Relaxed structures from a DFT study of interstitial Ta in Zn4SeS3 (P-43m)

They can include metastable forms and reference structures, such as a clean host or a free molecule. Learned potentials proposed many of the starting structures, and made any amorphous part.

A periodic cell (S36Se12TaZn48, charge -1), relaxed in r2SCAN:
97
Lattice="5.4591 10.9182 5.4591 5.4591 5.4591 -10.9182 -5.4591 10.9182 -5.4591" pbc="T T T"
Zn 1.156 17.981 -14.78
Zn 2.181 19.664 -13.103
Zn 1.389 14.945 -12.337
Zn 4.057 23.35 -12.266
Zn 3.846 17.993 -12.069
S 2.764 13.639 -10.966
Se 0.025 16.403 -10.958
Se 5.386 16.432 -10.967
S 2.57 19.252 -10.646
Zn 1.451 12.32 -9.584
Zn 3.978 9.56 -9.527
Zn 6.807 12.417 -9.528
Zn -1.365 15.008 -9.549
Zn 4.027 15.015 -9.539
Zn 1.345 17.767 -9.423
Zn 4.045 20.491 -9.43
S 0.085 13.668 -8.295
S 2.697 10.966 -8.184
S 5.411 13.711 -8.213
S 2.69 16.348 -8.163
S 5.463 19.102 -8.19
S 5.451 24.55 -8.216
S 2.704 21.9 -8.147
S 5.195 8.327 -8.047
S 8.044 11.204 -8.044
Zn -1.296 12.224 -7.159
Zn 1.434 9.496 -6.893
Zn 6.852 14.97 -6.875
Zn 4.053 17.755 -6.892
Zn 1.385 20.437 -6.887
Zn 6.857 20.428 -6.886
Zn 4.054 23.264 -6.852
Zn 3.965 6.863 -6.811
Zn 4.177 12.252 -6.845
Zn 1.36 14.953 -6.815
S -2.606 13.517 -5.839
Se 5.564 10.826 -5.559
S 2.816 13.648 -5.556
S 2.736 2.754 -5.452
Se -0.019 10.933 -5.452
Se 5.462 16.386 -5.472
S 2.703 19.069 -5.507
S 8.185 19.11 -5.494
Se 5.469 21.836 -5.487
S 2.686 8.207 -5.412
Se -5.416 10.97 -5.42
S 8.169 13.71 -5.404
Se -0.069 16.35 -5.41
Zn -1.319 9.239 -4.163
Zn 1.691 12.223 -4.157
Zn 4.072 20.367 -4.158
Zn 1.44 6.802 -4.063
Zn 4.175 9.541 -4.13
Zn 6.781 12.27 -4.123
Zn 4.071 14.959 -4.09
Zn 9.527 15.021 -4.054
Zn 1.362 17.772 -4.074
Zn 6.881 17.771 -4.085
Ta -1.708 12.652 -3.753
Zn -1.597 15.247 -3.846
S -2.621 10.566 -2.867
S 0.371 13.528 -2.854
S 2.738 21.75 -2.85
S 2.732 16.364 -2.78
S 5.475 19.107 -2.758
S 2.763 5.442 -2.736
S 0.066 8.095 -2.724
S 5.407 8.169 -2.677
S 2.81 10.827 -2.728
S 5.442 13.641 -2.737
S 8.164 16.37 -2.716
S 0.014 19.148 -2.724
Zn 4.086 17.722 -1.48
Zn 1.394 4.048 -1.44
Zn -1.377 6.81 -1.41
Zn 1.351 9.562 -1.432
Zn 4.055 12.303 -1.418
Zn 1.436 14.987 -1.399
Zn 6.839 14.952 -1.419
Zn 1.42 20.478 -1.394
Zn 4.021 6.865 -1.349
S 2.722 19.008 -0.109
Se 0.028 5.428 0.014
S 2.683 8.237 -0.019
Se 5.449 10.913 -0.006
S 2.733 13.631 -0.001
Se -0.032 16.355 -0.031
Se 5.461 16.365 -0.014
Zn 4.04 9.512 1.391
Zn 1.371 12.298 1.371
Zn 6.859 12.314 1.369
Zn 4.054 14.959 1.378
Zn 1.384 17.75 1.363
S 2.719 10.923 2.716
S 5.449 13.632 2.703
S 2.731 16.37 2.703
Zn 4.07 12.29 4.057

A periodic cell (S36Se12TaZn48, charge +5), relaxed in r2SCAN:
97
Lattice="5.4591 10.9182 5.4591 5.4591 5.4591 -10.9182 -5.4591 10.9182 -5.4591" pbc="T T T"
Zn 0.986 17.81 -14.964
Zn 4.037 12.27 -12.3
Zn 4.064 23.321 -12.281
Zn 1.107 14.632 -12.01
Zn 4.041 17.8 -11.916
S 2.717 8.205 -10.915
Se -0.001 10.935 -10.931
Se 5.479 10.932 -10.877
S 2.776 13.622 -10.876
Se 5.507 16.342 -10.863
Se 0.022 16.418 -10.909
Se 5.412 21.831 -10.919
S 2.662 19.173 -10.843
Zn 4.012 9.544 -9.558
Zn -1.419 15.003 -9.569
Zn 1.405 12.274 -9.535
Zn 6.848 12.396 -9.512
Zn 4.049 14.989 -9.45
Zn 6.829 23.181 -9.486
Zn 1.391 17.771 -9.434
Zn 6.864 17.799 -9.44
Zn 4.059 20.453 -9.445
S 2.717 5.482 -8.178
S 2.744 10.951 -8.174
S 0.043 13.705 -8.233
S 5.464 13.671 -8.173
S 2.74 16.392 -8.163
S 8.188 16.386 -8.176
S 0.004 19.114 -8.161
S 5.452 19.114 -8.17
S 2.717 21.847 -8.18
S 5.429 24.547 -8.217
S 5.385 8.268 -8.118
S 8.127 10.999 -8.109
Zn -1.364 12.287 -7.252
Zn 1.664 9.249 -7.13
Zn 4.113 12.334 -6.862
Zn 1.418 15.008 -6.857
Zn 9.461 17.802 -6.863
Zn 6.845 20.438 -6.862
Zn 1.413 20.455 -6.851
Zn 4.021 23.218 -6.857
Zn 4.021 6.828 -6.837
Zn 6.82 9.572 -6.808
Zn 6.87 14.999 -6.845
Zn 4.076 17.791 -6.83
S 2.736 2.75 -5.464
Se 0.012 10.904 -5.472
S 2.769 13.697 -5.484
Se 10.868 16.341 -5.502
Se 0.036 16.428 -5.489
Se 5.458 16.379 -5.464
S 2.727 19.114 -5.464
S 2.741 8.202 -5.427
Se 5.442 10.957 -5.413
S -2.69 13.616 -5.384
S 8.173 13.665 -5.439
Zn 1.407 6.835 -4.102
Zn -1.368 9.129 -4.098
Ta -1.382 12.289 -4.078
Zn 1.773 12.273 -4.094
Zn 6.861 17.753 -4.097
Zn 1.397 17.851 -4.055
Zn 4.067 20.436 -4.127
Zn 4.115 9.511 -4.04
Zn 6.87 12.336 -4.031
Zn 4.122 14.99 -4.04
Zn 9.45 14.984 -4.039
Zn -1.413 15.372 -4.012
S -2.698 10.98 -2.76
S -0.071 13.611 -2.765
S 2.743 16.403 -2.775
S 5.446 19.116 -2.757
S 2.686 21.805 -2.78
S 2.774 5.498 -2.746
S 0.046 8.147 -2.678
S 2.777 10.889 -2.672
S 5.472 13.664 -2.713
S -0.009 19.125 -2.726
Zn 1.107 4.368 -1.733
Zn 4.052 6.925 -1.386
Zn 1.433 9.506 -1.365
Zn 4.135 12.345 -1.374
Zn 6.864 14.995 -1.395
Zn 4.101 17.752 -1.443
Zn 1.385 20.425 -1.42
Zn 1.729 15.288 -1.1
S 2.741 8.208 0.025
Se 5.462 10.909 0.005
S 2.739 13.611 0.019
Se 5.448 16.375 0.004
S 2.683 19.048 -0.046
Zn 6.842 12.343 1.332
Zn 4.06 9.556 1.418
Zn 4.046 14.966 1.392
S 5.446 13.621 2.713
S 2.734 16.366 2.732

A periodic cell (S36Se12TaZn48, atomic moments summing to 0.7 μB), relaxed in r2SCAN:
97
Lattice="5.4591 10.9182 5.4591 5.4591 5.4591 -10.9182 -5.4591 10.9182 -5.4591" pbc="T T T"
Zn 1.159 17.739 -15.008
S 0.016 13.648 -13.629
Zn 2.225 19.728 -13.01
Zn 1.377 14.961 -12.267
Zn 4.065 23.344 -12.23
Zn 3.871 18.046 -11.973
S 2.765 8.207 -10.903
Se 0.035 10.934 -10.906
Se 5.501 10.944 -10.872
S -2.707 13.681 -10.877
S 2.765 13.67 -10.914
Se 0.041 16.42 -10.885
Se 5.388 16.456 -10.932
Se 5.446 21.829 -10.908
S 2.57 19.283 -10.589
Zn 4.07 9.548 -9.495
Zn 1.451 12.324 -9.517
Zn 6.816 12.469 -9.498
Zn -1.37 15.009 -9.505
Zn 4.031 15.044 -9.486
Zn 6.84 17.794 -9.514
Zn 6.864 23.219 -9.509
Zn 1.363 17.783 -9.354
Zn 4.071 20.514 -9.375
S 0.051 8.218 -8.176
S 5.436 8.205 -8.164
S 2.763 10.955 -8.161
S 0.049 13.662 -8.205
S 5.425 13.743 -8.171
S 8.171 16.396 -8.193
S 2.751 5.487 -8.138
S 2.706 16.372 -8.101
S 5.488 19.125 -8.143
S 2.716 21.911 -8.11
S 8.024 11.223 -8.006
Zn -1.359 12.23 -7.073
Zn 1.477 9.516 -6.865
Zn 4.067 6.89 -6.81
Zn 4.204 12.277 -6.807
Zn 1.375 14.966 -6.77
Zn 6.877 14.99 -6.828
Zn 4.086 17.777 -6.837
Zn 6.894 20.446 -6.838
Zn 1.415 20.451 -6.832
Zn 4.066 23.263 -6.811
S -2.748 13.432 -5.661
Se 5.573 10.816 -5.538
S 2.84 13.668 -5.519
S 2.733 19.086 -5.458
Se 0.032 5.466 -5.436
S 2.75 8.218 -5.411
Se -0.003 10.956 -5.417
S 8.164 13.691 -5.372
Se -0.07 16.353 -5.377
Se 5.495 16.409 -5.429
Zn -1.375 9.31 -4.141
Zn 4.196 9.558 -4.078
Zn 1.728 12.23 -4.139
Zn 6.781 12.256 -4.093
Zn 4.109 14.979 -4.055
Zn 4.102 20.391 -4.11
Zn 1.448 6.853 -4.043
Zn 9.5 14.983 -3.997
Zn 1.396 17.769 -4.05
Zn 6.906 17.79 -4.043
Zn -1.588 15.31 -3.787
Ta -1.518 12.715 -3.652
S -2.762 10.713 -2.929
S 0.488 13.589 -2.772
S 2.735 21.755 -2.811
S 0.029 2.734 -2.701
S -2.7 5.474 -2.712
S 2.761 5.463 -2.693
S 0.041 8.171 -2.715
S 2.837 10.858 -2.691
S 5.475 13.658 -2.702
S 2.784 16.401 -2.747
S 0.001 19.114 -2.734
S 5.425 8.193 -2.625
Zn 1.393 4.101 -1.393
Zn -1.367 6.858 -1.375
Zn 1.369 9.599 -1.403
Zn 4.092 12.33 -1.371
Zn 6.875 14.981 -1.385
Zn 4.135 17.757 -1.437
Zn 1.416 20.414 -1.432
Zn 4.028 6.888 -1.321
Zn 1.541 15.067 -1.308
S 2.724 19.022 -0.081
S 2.693 8.268 0.005
Se 5.476 10.932 0.034
S 2.779 13.654 0.058
Zn 4.059 9.543 1.414
Zn 6.877 12.33 1.407
Zn 4.101 14.985 1.434
Zn 4.039 12.327 4.04
Se 5.397 10.844 5.396

A periodic cell (S36Se12TaZn48, charge +2, atomic moments summing to 2.1 μB), relaxed in r2SCAN:
97
Lattice="5.4591 10.9182 5.4591 5.4591 5.4591 -10.9182 -5.4591 10.9182 -5.4591" pbc="T T T"
Zn 1.186 17.955 -14.808
S 2.716 21.809 -13.654
S 2.724 10.928 -13.65
Zn 4.055 12.257 -12.281
Zn 1.387 14.959 -12.334
Zn 4.007 23.195 -12.293
S 2.76 13.667 -10.95
Se 0.034 16.41 -10.948
S 2.741 19.113 -10.92
Zn 1.442 12.305 -9.59
Zn -1.396 15.011 -9.589
Zn 3.999 9.563 -9.543
Zn 6.866 12.32 -9.508
Zn 4.072 14.994 -9.514
Zn 1.416 17.789 -9.505
Zn 6.847 17.796 -9.528
Zn 4.067 20.457 -9.516
Zn 6.837 23.249 -9.48
S 0.114 13.749 -8.297
S 0.009 8.191 -8.199
S 2.715 10.95 -8.182
S 5.46 13.648 -8.199
S 2.762 16.407 -8.189
S 8.173 16.386 -8.194
S 5.459 19.122 -8.199
S 2.723 21.839 -8.192
S 5.441 24.566 -8.177
S 5.347 8.296 -8.087
S -2.73 10.927 -8.121
Zn -1.183 12.487 -7.035
Zn 1.428 9.487 -6.896
Zn 4.077 12.332 -6.851
Zn 6.842 14.977 -6.869
Zn 4.076 17.809 -6.854
Zn 1.395 20.443 -6.868
Zn 6.841 20.438 -6.87
Zn 4.03 23.222 -6.853
Zn 4.001 6.842 -6.822
Zn 6.87 9.559 -6.797
Zn 1.47 15.022 -6.848
S -2.73 8.26 -5.455
Ta -2.728 10.922 -5.458
Se 0.024 10.933 -5.454
S -2.72 13.58 -5.458
S 2.743 13.659 -5.453
S 8.18 13.657 -5.463
Se -0.018 16.347 -5.484
Se 5.454 16.381 -5.467
Se 10.895 16.391 -5.46
S 2.72 19.12 -5.455
S 8.176 19.112 -5.465
Se 5.441 21.836 -5.456
S 2.715 8.204 -5.431
Se 5.455 10.945 -5.432
Zn 1.44 6.796 -4.076
Zn 1.412 17.732 -4.118
Zn 6.859 17.758 -4.076
Zn 4.069 20.415 -4.064
Zn 4.07 9.533 -4.042
Zn 6.86 12.335 -4.039
Zn 1.444 12.371 -4.014
Zn 9.483 14.943 -4.026
Zn -1.371 14.974 -4.026
Zn 4.067 14.999 -4.048
Zn -1.176 9.355 -3.898
S -2.724 10.932 -2.8
S -0.106 19.01 -2.831
S 2.754 5.421 -2.729
S 5.461 8.19 -2.73
S 2.74 10.933 -2.717
S 0.02 13.665 -2.716
S 5.451 13.66 -2.724
S 2.725 16.398 -2.727
S 8.179 16.375 -2.728
S 0.109 8.09 -2.629
Zn 1.18 20.269 -1.555
Zn 1.39 4.048 -1.424
Zn 4.067 6.856 -1.42
Zn 1.455 9.546 -1.353
Zn 4.075 12.335 -1.382
Zn -1.371 12.357 -1.397
Zn 1.414 15.004 -1.385
Zn 6.834 14.978 -1.402
Zn 4.074 17.786 -1.432
Se 0.028 5.429 0.018
S 2.74 8.168 -0.001
Se -0.004 10.926 -0.013
Se 5.475 10.925 0.012
S 2.726 13.656 -0.002
S 8.179 13.653 0
Se 0.014 16.402 0.006
Se 5.437 16.391 -0.002
Zn 4.011 9.555 1.358
Zn 6.838 12.359 1.4
Zn 4.036 14.987 1.385
S 5.446 13.664 2.723
Zn 4.017 12.366 4.009

A periodic cell (S36Se12TaZn48, charge +4, atomic moments summing to 0.7 μB), relaxed in r2SCAN:
97
Lattice="5.4591 10.9182 5.4591 5.4591 5.4591 -10.9182 -5.4591 10.9182 -5.4591" pbc="T T T"
Zn 1.221 18.01 -14.739
Zn 4.054 12.232 -12.26
Zn 1.366 14.911 -12.29
Zn 4.12 17.847 -12.255
Zn 3.996 23.177 -12.291
Se 0.049 16.424 -10.964
Se 5.494 10.871 -10.881
S 2.774 13.656 -10.941
S 2.732 19.109 -10.914
Zn 1.451 12.29 -9.596
Zn -1.395 15.035 -9.613
Zn 3.992 9.561 -9.533
Zn 6.861 12.329 -9.505
Zn 4.078 14.984 -9.496
Zn 1.421 17.785 -9.491
Zn 6.859 17.772 -9.51
Zn 4.084 20.441 -9.514
Zn 6.802 23.179 -9.45
S 0.127 13.762 -8.325
S 2.701 10.944 -8.168
S 8.162 10.888 -8.195
S 5.459 13.637 -8.192
S 2.764 16.4 -8.19
S 8.195 16.366 -8.173
S 5.468 19.106 -8.197
S 2.734 21.827 -8.202
S 5.447 24.553 -8.177
S 5.34 8.306 -8.062
S -2.731 10.918 -8.074
Zn -1.23 12.567 -7.107
Zn 1.443 9.445 -6.931
Zn 1.479 15.031 -6.85
Zn 6.837 14.968 -6.865
Zn 4.083 17.794 -6.859
Zn 1.397 20.429 -6.893
Zn 6.839 20.421 -6.869
Zn 4.024 23.202 -6.854
Zn 3.988 6.84 -6.812
Zn 6.878 9.576 -6.771
Zn 4.087 12.319 -6.848
S 2.729 2.733 -5.461
S -2.732 8.305 -5.456
Se -5.357 10.917 -5.461
Ta -2.728 10.91 -5.467
Se -0.107 10.918 -5.459
S -2.726 13.519 -5.456
S 2.715 13.626 -5.471
S 8.195 13.657 -5.469
Se -0.041 16.327 -5.509
Se 5.442 16.358 -5.468
S 2.703 19.098 -5.467
S 8.188 19.095 -5.454
S 2.699 8.21 -5.429
Se 5.456 10.949 -5.422
Se 5.438 21.825 -5.448
Zn 1.446 6.785 -4.08
Zn 4.055 14.958 -4.069
Zn 1.406 17.689 -4.149
Zn 6.854 17.731 -4.091
Zn 4.089 20.354 -4.116
Zn 4.08 9.527 -4.047
Zn 6.869 12.33 -4.037
Zn 1.457 12.383 -3.986
Zn 9.459 14.9 -3.993
Zn -1.345 15.018 -3.986
Zn -1.213 9.275 -3.817
S -2.721 10.921 -2.856
S -0.122 18.974 -2.861
S 2.761 5.419 -2.732
S -2.723 5.451 -2.725
S 5.455 8.181 -2.737
S 2.727 10.914 -2.734
S 0.008 13.651 -2.719
S 5.453 13.651 -2.732
S 2.716 16.373 -2.739
S 8.192 16.373 -2.737
S 5.463 19.096 -2.747
S 0.127 8.062 -2.602
Zn 1.215 20.197 -1.651
Zn 1.361 4.086 -1.464
Zn 4.095 17.733 -1.473
Zn 4.063 6.872 -1.42
Zn 4.08 12.316 -1.403
Zn 1.437 14.97 -1.376
Zn 6.835 14.968 -1.411
Zn 1.466 9.551 -1.338
S 2.734 8.161 0
Se -0.004 10.908 -0.004
Se 5.473 10.895 -0.002
S 2.732 13.619 -0.003
Se 0.019 16.383 -0.016
Se 5.435 16.382 0.002
Zn 4.004 9.548 1.348
Zn 6.792 12.381 1.334
Zn 4.026 14.968 1.375
S 5.453 13.653 2.721
Zn 4 12.385 3.992

A periodic cell (S18Se6TaZn24, charge +5), relaxed in r2SCAN:
49
Lattice="-5.4591 -5.4591 5.4591 -5.4591 5.4591 5.4591 -5.4591 0 -10.9182" pbc="T T T"
S -8.172 0.017 -8.173
Zn -6.889 1.374 -6.829
Se -5.462 0.03 -5.459
S -8.172 2.896 -5.45
S -8.172 -2.904 -5.448
Se -10.892 0.015 -5.431
Zn -9.47 1.382 -4.085
Zn -6.741 -1.317 -3.941
Zn -9.849 -3.82 -3.802
S -10.77 2.885 -2.874
S -5.425 -2.701 -2.708
S -8.185 0.02 -2.737
S -2.669 -0.026 -2.685
S -13.681 0.048 -2.559
S -5.318 2.592 -2.596
S -11.064 -2.546 -2.546
Zn -12.026 1.524 -1.728
Zn -9.413 -1.384 -1.386
Zn -4.008 -1.38 -1.362
Zn -6.715 -3.922 -1.276
Zn -6.838 1.332 -1.333
Zn -9.542 4.033 -1.288
S -8.208 -2.736 0.011
Se -5.443 -0.053 0.015
Se -16.27 0.046 -0.005
Se -10.99 0.056 0.034
S -8.182 2.716 -0.026
Ta -13.627 0.167 0.107
Zn -4.051 1.36 1.344
Zn -9.428 -4.134 1.427
Zn -6.877 -1.379 1.397
Zn -1.479 -1.391 1.399
Zn -6.887 4.074 1.382
Zn -12.02 -1.694 1.527
Zn -9.425 1.507 1.511
S -13.61 0.037 2.521
S -5.547 2.616 2.638
S -5.465 -2.711 2.722
S -8.209 -0.019 2.72
Zn -4.167 -1.312 3.948
Zn -4.239 3.854 3.873
Zn -6.905 -3.959 3.988
Zn -9.455 -1.383 4.107
Zn -6.897 1.343 4.069
S -8.15 -2.73 5.506
Se -10.912 -0.03 5.465
S -8.149 2.712 5.475
Zn -6.884 -1.355 6.829
Zn -9.605 1.49 6.792

A periodic cell (S18Se6TaZn24, charge +5), relaxed in r2SCAN:
49
Lattice="-5.4591 -5.4591 5.4591 -5.4591 5.4591 5.4591 -5.4591 0 -10.9182" pbc="T T T"
S -8.195 0 -8.168
Zn -6.873 1.355 -6.864
S -8.187 -2.89 -5.459
Se -10.901 0.02 -5.455
Se -5.478 0.017 -5.466
S -8.186 2.936 -5.462
Zn -9.503 1.351 -4.053
Zn -6.775 -1.376 -3.99
Zn -9.75 -3.836 -3.83
S -10.786 2.886 -2.885
S -8.183 -0.001 -2.749
S -2.683 -0.03 -2.693
S -11.04 -2.586 -2.59
S -5.325 2.58 -2.598
S -13.682 0.032 -2.536
Zn -12.068 1.648 -1.632
Zn -9.423 -1.402 -1.399
Zn -4.032 -1.4 -1.388
Zn -9.521 4.087 -1.352
Zn -6.752 -3.969 -1.323
Zn -6.854 1.324 -1.335
S -8.213 2.719 -0.061
S -8.211 -2.75 -0.004
Se -5.46 -0.074 -0.002
Se -16.286 0.045 -0.011
Ta -13.637 0.017 -0.022
Se -11.011 0.038 0.005
Zn -4.066 1.322 1.335
Zn -9.442 -4.136 1.405
Zn -6.887 -1.398 1.388
Zn -1.495 -1.389 1.391
Zn -6.92 4.067 1.353
Zn -9.449 1.503 1.475
Zn -12.033 -1.596 1.639
S -13.607 0.034 2.541
S -5.596 2.578 2.596
S -5.472 -2.717 2.723
S -8.239 -0.032 2.691
S -10.9 2.737 2.735
Zn -4.361 3.841 3.85
Zn -6.923 -3.958 3.98
Zn -4.134 -1.38 3.999
Zn -6.939 1.32 4.049
Zn -9.459 -1.396 4.108
S -8.165 -2.745 5.516
Se -10.918 -0.038 5.459
S -8.162 2.709 5.462
Zn -6.849 -1.383 6.802
Zn -9.627 1.494 6.777

A periodic cell (S18Se6TaZn24, charge +5), relaxed in r2SCAN with forces of up to 0.21 eV/Å left:
49
Lattice="-5.4591 -5.4591 5.4591 -5.4591 5.4591 5.4591 -5.4591 0 -10.9182" pbc="T T T"
Zn -6.778 -1.284 -9.381
Zn -6.861 1.394 -6.869
Zn -9.474 -1.332 -6.818
S -8.232 -2.776 -5.494
Se -5.434 -0.031 -5.496
S -8.225 2.655 -5.502
Zn -9.636 -4.077 -4.169
Zn -7.043 -1.274 -4.236
Zn -9.588 1.396 -4.132
S -2.54 0.206 -2.941
S -10.922 -2.784 -2.754
S -8.239 0.014 -2.786
S -11.011 2.642 -2.781
S -5.542 -2.766 -2.68
S -13.602 -0.135 -2.67
Zn -6.943 1.431 -1.554
Zn -9.608 -1.34 -1.547
Zn -9.643 3.946 -1.463
Zn -12.338 1.367 -1.388
Zn -3.449 -0.796 -1.247
Ta -5.417 -2.72 -0.437
S -8.005 -2.707 -0.095
Se -5.489 -0.1 -0.082
S -8.184 2.729 -0.072
Se -10.941 -0.061 -0.013
Zn -9.442 1.296 1.189
Zn -12.346 -1.508 1.305
Zn -9.608 -4.055 1.361
Zn -6.898 3.98 1.362
Zn -4.018 1.441 1.454
Zn -6.972 -1.321 1.61
S -13.853 -0.2 2.519
S -5.405 -2.665 2.643
S -10.919 -2.726 2.708
S -2.76 0.014 2.717
S -8.279 0.059 2.742
S -5.502 2.727 2.672
Zn -12.748 1.03 3.902
Zn -9.514 -1.448 4.004
Zn -6.801 1.349 3.974
Zn -6.799 -3.928 4.061
Zn -4.084 3.979 4.08
S -8.244 -2.733 5.426
Se -5.533 -0.023 5.429
Se -10.937 0.111 5.385
S -8.446 2.697 5.373
Se -5.559 5.405 5.353
Zn -6.843 -1.469 6.836
Zn -9.508 1.19 7.167

A periodic cell (S18Se6TaZn24, atomic moments summing to 0.7 μB), relaxed in r2SCAN with forces of up to 0.30 eV/Å left:
49
Lattice="-5.4591 -5.4591 5.4591 -5.4591 5.4591 5.4591 -5.4591 0 -10.9182" pbc="T T T"
S -8.154 -0.031 -8.191
Zn -9.433 -1.428 -6.845
Zn -6.792 1.27 -6.808
S -8.167 -3.016 -5.657
S -8.165 2.655 -5.546
Se -10.824 -0.075 -5.41
Se -5.564 -0.127 -5.289
Zn -12.282 -1.501 -4.089
Zn -9.546 1.501 -4.098
Zn -9.624 -4.118 -4.041
Zn -12.294 4.046 -4.038
Zn -4.138 1.259 -3.942
Zn -7.221 -1.315 -3.49
S -10.912 -2.782 -2.675
S -2.633 0.004 -2.699
S -5.411 2.716 -2.661
S -10.902 2.76 -2.716
S -8.366 0.322 -2.497
Zn -12.246 1.251 -1.603
Zn -9.365 -1.532 -1.452
Zn -14.949 -1.421 -1.419
Zn -3.848 -1.397 -1.314
Zn -6.738 1.453 -1.304
Zn -9.563 4.027 -1.251
Zn -7.162 -3.602 -1.199
Se -5.405 -0.091 0.001
Se -10.9 -0.03 0.042
S -8.046 2.777 0.009
S -8.369 -2.591 0.379
Zn -9.137 1.222 1.31
Zn -12.286 -1.616 1.364
Zn -4.03 1.365 1.399
Zn -6.752 4.114 1.407
Zn -6.707 -1.446 1.532
Ta -12.307 1.694 1.798
S -13.694 -0.257 2.582
S -10.303 2.617 2.66
S -5.417 2.702 2.72
S -5.332 -2.803 2.766
S -8.009 -0.079 2.832
Zn -6.816 -4.043 4.068
Zn -9.526 -1.327 4.107
Zn -6.743 1.38 4.113
S -8.191 -2.757 5.44
Se -11.003 0.114 5.379
Se -5.473 5.401 5.429
S -8.082 2.661 5.523
Zn -9.497 1.311 6.806
S -8.17 -0.122 8.09

A periodic cell (S36Se12TaZn48, charge +4, atomic moments summing to 0.7 μB), relaxed in r2SCAN:
97
Lattice="5.4591 10.9182 5.4591 5.4591 5.4591 -10.9182 -5.4591 10.9182 -5.4591" pbc="T T T"
Se 0.015 16.353 -16.35
S 2.724 21.801 -13.618
Zn 3.996 12.29 -12.279
Zn 4.034 23.254 -12.317
Zn 1.292 14.84 -12.221
Zn 4.065 18.156 -11.918
Se 5.401 21.78 -10.951
S 2.731 8.189 -10.919
S 2.725 13.638 -10.902
Se 0.011 16.396 -10.942
S 2.58 19.249 -10.769
Zn 4.04 9.52 -9.543
Zn 1.364 12.277 -9.513
Zn 6.836 12.261 -9.476
Zn 4.004 14.921 -9.471
Zn -1.416 14.976 -9.544
Zn 6.776 23.143 -9.512
Zn 1.328 17.755 -9.448
Zn 6.931 17.852 -9.439
Zn 4.055 20.507 -9.404
S 5.451 8.197 -8.183
S -2.719 10.921 -8.195
S 2.719 10.915 -8.185
S -0.003 13.653 -8.202
S 5.485 13.668 -8.208
S 2.759 16.413 -8.21
S 8.185 16.384 -8.175
S 5.461 19.111 -8.185
S 5.458 24.561 -8.218
S 2.711 21.883 -8.143
Zn 4.045 6.835 -6.895
Zn 1.45 9.449 -6.919
Zn 6.761 9.584 -6.861
Zn 4.103 12.297 -6.925
Zn -1.455 12.381 -6.919
Zn 1.385 15.024 -6.932
Zn 6.864 14.993 -6.834
Zn 4.075 17.795 -6.827
Zn 9.53 17.778 -6.831
Zn 6.872 20.444 -6.847
Zn 1.407 20.451 -6.844
Zn 4.054 23.262 -6.828
S 2.831 13.746 -5.583
Se -0.023 5.473 -5.452
S 2.737 8.191 -5.477
S 8.178 13.645 -5.461
S -2.734 13.675 -5.485
Se 5.481 16.404 -5.461
S 2.719 19.11 -5.461
Se 5.452 21.832 -5.473
Se 0.002 10.929 -5.427
Se 5.412 10.961 -5.411
Se 0.03 16.342 -5.436
Zn -1.492 9.202 -4.413
Zn 1.599 12.491 -4.276
Zn -4.166 12.459 -4.184
Zn 1.456 6.824 -4.142
Zn 4.072 9.47 -4.094
Zn -1.46 15.017 -4.103
Zn 4.126 15.01 -4.064
Zn 9.482 14.972 -4.059
Zn 1.403 17.803 -4.063
Zn 6.87 17.79 -4.054
Zn 4.054 20.434 -4.084
Zn 6.871 12.334 -4.04
S 2.705 16.329 -2.779
S -2.725 5.473 -2.744
S 2.724 5.482 -2.744
S 5.419 8.21 -2.693
S 0.003 8.325 -2.72
S -2.527 10.908 -2.744
Ta -0.193 10.917 -2.722
S 2.56 10.924 -2.73
S 0.001 13.524 -2.743
S 5.439 13.645 -2.726
S 8.172 16.374 -2.733
S -0.01 19.093 -2.726
S 5.443 19.115 -2.729
Zn 4.075 17.696 -1.496
Zn 1.357 20.476 -1.466
Zn 1.365 4.087 -1.449
Zn 4.103 6.792 -1.406
Zn 6.85 14.987 -1.397
Zn 4.095 12.376 -1.346
Zn 1.473 15.019 -1.338
Zn 1.623 9.34 -1.198
S 2.585 18.95 -0.151
Se -0.004 5.479 -0.017
Se 0.016 10.904 -0.033
Se 5.436 10.915 -0.01
S 2.735 13.655 0.018
S 8.172 13.663 -0.001
S 2.84 8.084 0.117
Zn 6.857 12.322 1.384
Zn 4.086 14.976 1.433
Zn 4.106 9.561 1.465
S 5.46 13.629 2.734

A periodic cell (S18Se6TaZn24, charge +4, atomic moments summing to 0.7 μB), relaxed in r2SCAN with forces of up to 0.11 eV/Å left:
49
Lattice="-5.4591 -5.4591 5.4591 -5.4591 5.4591 5.4591 -5.4591 0 -10.9182" pbc="T T T"
Zn -6.736 -1.27 -9.357
S -8.149 0.033 -8.141
Zn -9.428 -1.327 -6.801
Zn -6.797 1.408 -6.806
Zn -9.483 3.97 -6.741
S -8.171 -2.742 -5.45
Se -10.917 -0.022 -5.428
Se -5.399 -0.018 -5.432
S -8.152 2.662 -5.413
Zn -9.544 -4.052 -4.095
Zn -6.93 -1.316 -4.11
Zn -9.513 1.393 -4.051
Zn -12.234 -1.473 -4.027
S -2.567 0.171 -2.887
S -10.853 -2.765 -2.687
S -8.179 0.012 -2.719
S -10.922 2.694 -2.722
S -5.456 -2.726 -2.59
S -13.49 -0.162 -2.548
Zn -4.141 -0.905 -1.84
Zn -6.897 1.439 -1.469
Zn -9.52 -1.346 -1.437
Zn -9.541 4.003 -1.385
Zn -12.236 1.41 -1.312
S -8.031 -2.678 -0.028
Ta -5.145 -2.701 -0.027
Se -5.437 -0.002 0.042
S -8.144 2.732 0.012
Se -10.856 -0.015 0.065
Zn -9.518 -3.975 1.325
Zn -12.286 -1.451 1.374
Zn -9.47 1.408 1.369
Zn -6.837 4.004 1.413
Zn -7.041 -1.23 1.546
Zn -3.947 1.445 1.488
S -5.393 -2.679 2.604
S -13.731 -0.113 2.635
S -10.873 -2.728 2.746
S -5.427 2.747 2.736
S -8.245 0.095 2.838
Zn -12.554 1.214 3.93
Zn -6.713 1.342 4.02
Zn -6.832 -4.015 4.11
Zn -9.493 -1.439 4.063
Se -5.472 5.444 5.422
S -8.176 -2.711 5.471
Se -10.893 0.072 5.453
S -8.302 2.705 5.533
Zn -9.401 1.061 7.219
